Calculated properties

compound	symmetry	theory	remark	result	lab value
ScHfTaO6	P42nm	MACE-MPA-0+D3(BJ) (machine-learned potential)	-	formation energy -3.51 eV per atom	-
RbKSiF2Cl4	Cm	r2SCAN	-	volume 23.9 Å³ per atom	-
AlInN2	R3m	HSE06	-	theoretical band gap 1.94 eV	Al0.5In0.5N (alloy, wurtzite, P63mc): optical gap = 2.56 eV (film, sputtered on sapphire, degenerate n-type 10^20-10^21 cm-3, Burstein-Moss shifted)
SnYSb2	P4/mmm	HSE06	doubtful: it includes the strain energy of another functional's geometry	energy of mixing from SnSb and YSb in the Fm-3m structure 110.1 meV/atom	-